Computed values

Compound; Symmetry; Functional; Result
Ti10PdSb5; I422; r2SCAN meta-GGA; "mean Bader basin volume (Ti) 12.7 Å³; mean Bader basin volume (Pd) 23.0 Å³; mean Bader basin volume (Sb) 28.0 Å³"
LaMn2PN; Cmcm, #63; r2SCAN meta-GGA; "mean Bader basin volume (La) 19.3 Å³; mean Bader basin volume (Mn) 12.0 Å³; mean Bader basin volume (P) 21.1 Å³; mean Bader basin volume (N) 13.4 Å³"